Calculated properties

1. In4PAsSb2 [Cm, no. 8]: TM formation energy -0.06 eV/atom
2. BiY2O2 [I4/mmm, no. 139], uniaxial strain ∥ [100]: +3%: r2SCAN lowest optical phonon at the zone centre (negative if imaginary) 55.78 cm⁻¹
3. Hf3Rh6Zn2Ga [Immm], at 15 GPa: TM volume 14.1 Å³/atom
4. Cd3Zn3Se2Te4 [Cm]: r2SCAN+D3(BJ) calculated band gap 0.82 eV
5. ScAsO3 [R3m, no. 160]: MS1 volume 14.9 Å³/atom
6. Ti4C5 [I4/m, no. 87]: HSE06 volume 11.0 Å³/atom
7. antiperovskite SnCa3O [Pm-3m, no. 221]: rev-vdW-DF2 (remark: without LO-TO splitting) highest zone-center phonon 322 cm-1
8. NbO [Pm-3m], +1% uniaxial strain along [111]: LDA density of states within about 0.2 eV of the Fermi level 0.394 states/eV per atom, energy relative to the unstrained cell 1.156 meV/atom, uniaxial stress, positive in tension 3.004 GPa